Computed values

crystal	symmetry	system	theory	remark	result
reaction Ni(tmeda)(CH3)Cl* + H* → Ni(tmeda)Cl* + CH4* on Al/Ni-terminated NiAl(110)	-	tmeda: tetramethylethylenediamine	harmonic transition-state theory on RPBE//rev-vdW-DF2	a bond is so stretched that an adsorbate may be little more than its pieces; a lower minimum lies just before the saddle	log10 k_fwd (s⁻¹ per site, unit coverages) at 200 °C 10.3; log10 k_fwd (s⁻¹ per site, unit coverages) at 300 °C 10.7; log10 k_fwd (s⁻¹ per site, unit coverages) at 400 °C 11.0
RuAl (ruthenium aluminide)	Pm-3m, No. 221	Pt substituting for Ru at the unstable stacking fault for [001] slip on the (110) plane	PBEsol on r2SCAN geometries	not checked against measurements; the reference site may not be converged; the straight path's top, though a path that relaxes sideways is lower	segregation energy at the site closest to the fault plane (negative = bound) 0.226 eV; segregation energy at the lowest-energy site near the fault (negative = bound) -0.017 eV
Al7BN8	Cm, No. 8	antimony incorporated on the boron sublattice, an ordered alloy	G₀W₀@r2SCAN + r2SCAN relaxation energies	a charge may not be stable; the host's gap may be too narrow; not converged with the cell's size; not checked against measurements	(+2/+1) level relative to the valence band maximum 3.02 eV; (+1/0) level relative to the valence band maximum 2.84 eV
ZrCo2Si2	I4/mmm	r2SCAN structure	HSE06 + Boltzmann transport with a constant mean free path	the same calculation in r2SCAN missed its lab check	nH(295 K) from the magnitude of the mean Hall coefficient 27.1 ×10²² cm⁻³; ratio of Hall mobility to mean free path (in nm) at 295 K 0.167 cm2/V·s
Sc-doped rutile TiO2 with 2 Sc replacing Ti and 1 O vacancy per 8 formula units	-	lowest arrangement found, stress-free, space group Imm2, the ideal rutile cell's axes a ≤ b	LDA	the same calculation in PBEsol on the r2SCAN+rVV10 structure missed its lab check	a-axis high-frequency permittivity ε∞ 5.84; high-frequency dielectric constant along b 5.84; high-frequency relative permittivity parallel to the c axis 6.52
MoOCl3* + BH2* → MoOCl2* + BH2Cl* on Mo(110)	-	-	r2SCAN+rVV10//rev-vdW-DF2	the same calculation in rev-vdW-DF2 missed its lab check; only an estimate, as no saddle converged	Ea relative to separately adsorbed reactants 1.27 eV
amorphous Al2O3 with 7.2 OH per nm²	-	reaction C3H7Cl2OSi* + H* → C3H8Cl2OSi at a full inhibitor layer of trichloro(propyl)silane (bound by Si(nPr)Cl3 + H* → SiC3H7Cl2* + HCl; 2.7 per nm²), 1.11 nm² cell	r2SCAN+rVV10	this method missed its lab check on layers' densities and losses; one patch of a glass that a learned potential made; the slab has a lower form	activation barrier 0.75 eV; ΔE_rxn to the adsorbed products 0.74 eV; energy of reaction to the separated products 1.77 eV; gaseous product desorption energy 1.03 eV
elementary step AlH(CH3)2* → Al(CH3)2* + H* at the Al/Co-terminated (110) surface of CoAl	-	-	RPBE//rev-vdW-DF2	it probably has a faster way to split	energy barrier for the surface reaction from the adsorbed initial state 0.02 eV; apparent activation barrier, referenced to the gas-phase reactant -1.80 eV
non-crystalline InGaZnO4	-	Zn atom (bonded to 4 O; 2.43 Å from the defect) at interstitial H (charge +1; as a hydroxyl; nearest metals Zn at 2.4 Å, In at 2.7 Å, In at 2.9 Å, Zn at 2.9 Å and In at 2.9 Å)	r²SCAN	such values missed their lab check; a learned potential made the glass; includes a lasting rearrangement of the glass	C_Q(⁶⁷Zn) 9.9 MHz; quadrupolar asymmetry parameter ηQ 0.61
substitutional Mg atom in the top layer of W(110)	-	-	r2SCAN+rVV10 on rescaled rev-vdW-DF2 geometries	the same calculation in rev-vdW-DF2 missed its lab check on pure metals	substitution energy of Mg for W relative to bulk Mg and bulk W -0.12 eV; energy of the impurity at this site relative to the same kind of site 4.4 Å deep (negative means more stable here) -1.47 eV
unsupported (001) nanosheet comprising 8 cationic layers of m-ZrO2 (P21/c)	-	with 2 H2O taken up on each face per 27 Å² cell	r2SCAN+rVV10	not checked against measurements; sensitive to the arrangement of H; the k-mesh can miss a band edge	ionization energy averaged over both surfaces 6.44 eV; Eea averaged over the two sides 2.25 eV; theoretical VBM–CBM gap (counting any surface states) 4.19 eV
a-InZnO (In:Zn = 1:1)	-	In atom (bonded to 6 O; 3.81 Å from the defect) at an O vacancy holding one H (charge +1; as H on metal; the missing O was bonded to 3 In and 1 Zn; nearest metals In at 2.0 Å, In at 2.3 Å, In at 2.5 Å, Zn at 2.6 Å and Zn at 2.6 Å)	HSE06 on r2SCAN geometries	such values missed their lab check, which had only other elements; a learned potential made the glass	¹¹⁵In NMR quadrupolar coupling parameter C_Q -100 MHz
ZrO2:Zn,Mo (3.12 and 3.12 cat%, respectively) in the monoclinic P21/c phase	-	stress-free, one quasi-random Zr30ZnMoO64 cell	HSE	not checked against measurements	theoretical VBM–CBM gap (counting any defect levels) 3.20 eV
MoCo2B4	Immm	r2SCAN structure, axes a < b < c	LAK	-	a-axis ρ₀λ figure of merit in the constant-mean-free-path approximation 14.2 ×10⁻¹⁶ Ω m²; (ρ₀λ)_b, constant mean free path 11.2 ×10⁻¹⁶ Ω m²; ρ₀λ product along c (constant mean free path approximation) 22.6 ×10⁻¹⁶ Ω m²; ρλ (constant λ, from direction-averaged σ) 14.7 ×10⁻¹⁶ Ω m²
CH2CHCHCO* on Ru(0001)	-	-	rev-vdW-DF2	this method missed its lab check	binding energy to the surface (negative if bound) -3.33 eV; formation energy E_f with respect to gaseous CH4, H2O and H2 3.09 eV
the reactant complex of the gas-phase reaction Hf(N(CH3)2)3Cp + HOSiH2OSiH2OH → Hf(OSiH2OSiH2OH)(N(CH3)2)2Cp + HN(CH3)2	-	singlet; second reactant: a molecular model of a pair of neighbouring silanols; surface modeled: silica	ωB97X-D3(BJ)	-	r(Hf–N) of the scissile bond 2.07 Å; Hf-N Mayer bond order (bond broken by the reaction) 0.90; r(H–O) of the scissile bond 0.99 Å; H-O Mayer bond order (bond broken by the reaction) 0.82; separation of the hafnium and oxygen atoms between which the reaction forms a bond 3.52 Å; Mayer bond order of the new Hf–O bond made by the reaction 0.10
initially bare (110)-oriented GaAs after a surface uptake of 6.7 × 10¹⁴ HF/cm²	-	removal of one surface atom as GaF(g), 1.35 nm² cell	r2SCAN+rVV10	not checked against measurements; an upper bound	removal energy at the easiest site found, with any ligands taken from the surface 3.17 eV
gas-phase dissociation nBuOH → CH3CH2CH2CHOH + H	-	parent molecule: 1-butanol	r2SCAN-D4//ωB97X-D3(BJ)	not checked against measurements	BDE at 0 K 3.77 eV
gas-phase dissociative electron attachment e⁻ + As(OEt)2 → As(OEt)⁻ + OEt	-	-	ωB97M-V//ωB97X-D3(BJ)	not checked against measurements; a structure keeps a stray imaginary mode	thermodynamic energy threshold E_thr at 0 K 2.09 eV
perovskite SrTiO3 with 1 Sc for Ti and 1 F for O in 4 formula units	-	lowest arrangement found, stress-free, space group P1, pseudocubic axes a ≤ b ≤ c	GGA-PBEsol	not checked against measurements; functionals disagree on how polar it is; the cell is polar, so this may be a frozen ferroelectric's response; omits the quantum motion that keeps real SrTiO3 non-polar; includes local shifts around the defects	ionic polarisation using formal charges 5.5 μC/cm2
wurtzite GaN	P63mc	vacancy of Ga next to interstitial H, in its lowest form at each charge	DD-r2SCAN	the spin is unsure; not checked against measurements	minimum principal component of the elastic dipole tensor for q = 0 (positive = expansive) 3.5 eV; P2 (q = 0), elastic dipole tensor eigenvalue with P1 ≤ P2 ≤ P3 (positive for expansion) 3.8 eV; largest eigenvalue of the defect force-dipole tensor at charge 0 (positive when the defect expands the lattice) 4.4 eV
nitrogen substituting for oxygen in amorphous indium gallium zinc oxide (In:Ga:Zn = 1:1:2)	-	at an O site originally bonded to Zn at 1.97 Å, In at 2.12 Å, In at 2.17 Å, In at 2.30 Å	HSE	a learned potential made the glass; not checked against measurements, and a related check on crystals missed; one site in one model	energy of reaction of ½N2 with the oxygen vacancy of charge 0 to give a filled site of charge -1 (Fermi level at the bottom of the conduction band, negative if energetically favourable) 0.26 eV; energy of reaction of ½N2 with the oxygen vacancy of charge +2 to give a filled site of charge -1 (Fermi level at the bottom of the conduction band, negative if energetically favourable) 0.43 eV
GaAs (F-43m) at 6.25% Be occupancy of the Ga site (1.4×10²¹ Be atoms per cm³)	-	periodic array of neutral dopants, at the undoped r2SCAN lattice, no spin-orbit coupling	HSE06 on r2SCAN geometries	not checked against measurements	hole Fermi energy measured down from the top of the valence band 0.353 eV; CBM position above EF 1.684 eV
Ir (iridium)	Fm-3m, No. 225	freestanding 0.67 nm (111) film, 3 atomic layers, with 7.8 N atoms/nm² adsorbed in an ordered layer on the top face, 300 K, current along [10-1]	PBEsol + non-self-consistent spin-orbit coupling on rescaled r2SCAN geometries	not checked against measurements	Sharvin conductance per unit width with EF shifted by -0.2 eV 10.9 G₀/nm; Sharvin conductance per unit width with EF shifted by -0.1 eV 11.2 G₀/nm; Sharvin conductance per unit width with EF shifted by +0.1 eV 10.2 G₀/nm; Sharvin conductance per unit width with EF shifted by +0.2 eV 9.69 G₀/nm